Calculated properties

| crystal | system | functional | remark | result |
|---|---|---|---|---|
| the reaction AlHCl* → AlCl* + H* on Al-terminated γ-TiAl(110) | - | RPBE//rev-vdW-DF2 | this method puts whole depositions too far uphill | reaction energy (each species adsorbed separately) -0.42 eV |
| otherwise clean silicon(001)-2×1 with one germanium atom in the nearest like top site not bonded to the site | reaction PH2* → PH* + H* (decomposition of an adsorbed fragment; the group's H moves to a surface Si atom that is two bonds from its site, and its P atom bonds to a surface Ge atom that is two bonds from its site) at the two atoms of one dimer (Si-PH2 and Si-H), 2.36 nm² supercell | RPBE//r2SCAN+rVV10 | not checked against measurements; a bare dimer is flat rather than buckled in some state; its electronic state is in doubt | reaction energy 0.29 eV |
| loss of one H atom from adsorbed CH3CCHCCH3 to the Co/Si-terminated CoSi(100) surface, leaving CH3CCHCCH2* and H* | - | rev-vdW-DF2 | not checked against measurements | reaction energy (each species adsorbed separately) -0.15 eV |
| hydroxylated α-cristobalite SiO2(101) with 4.9 single silanols per nm² | reaction O-HfCl3* + OH → O-HfCl2(OH)* + Cl (ligand's substitution by a radical; following O-H* + HfCl4 → O-HfCl3* + HCl; the grafted Hf is bonded to one O and one OH of the surface), 1.63 nm² supercell | rev-vdW-DF2//r2SCAN+rVV10 | not checked against measurements | reaction energy (from the separated reactants to the separated products) -0.60 eV; reaction energy (from the separated reactants to the adsorbed products, before desorption) -1.00 eV; desorption energy of the gaseous product 0.40 eV |
| dissociation step *HCOOH → *HCO + *OH on the (10-11) facet of Ru | - | rev-vdW-DF2 | not checked against measurements | reaction energy (each species adsorbed separately) -1.13 eV |
| H-elimination step cyclo[CH2CH2CH2CH2CH2CH]* → cyclo[CH2CH2CH2CH2CHCH]* + H* on an Ir(211) slab | - | r2SCAN+rVV10//rev-vdW-DF2 | not checked against measurements | reaction energy (each species adsorbed separately) -0.88 eV |
| reaction MoI* → Mo* + I* on Mo/N-terminated β-Mo2N(001) | - | RPBE//rev-vdW-DF2 | this method puts whole depositions too far uphill | reaction energy (each species adsorbed separately) -0.03 eV |
| Si(100)-(2×1):H with one H on each dimer atom | etch step F2(g) → F (on a further Si and a further Si) + F (on its neighbour Si), with the surface's Si-Si parted (the first reaction of F2 near the Si-Si back bond of (*Ge)(*Si)(*SiH)SiH; Ge in place of one of the site's Si neighbours), 1.18 nm² supercell | rev-vdW-DF2//r2SCAN+rVV10 | not checked against measurements | reaction energy (from the separated reactants to the product) -5.39 eV |